Simulation summary

Q: What does LDA give for PbSnSSe (P2/m) (+0.8% biaxial strain in the (010) plane)?
A: The calculated band gap is 0.00 eV.

Task: estimate the HSE06 result for tetragonal PbO$_2$ (I4$_1$/amd) ((100) biaxial strain, ε = -3%).
Answer: calculated band gap 1.01 eV
In experiments on unstrained PbO2 (β, P42/mnm), the optical gap is 1.7 eV.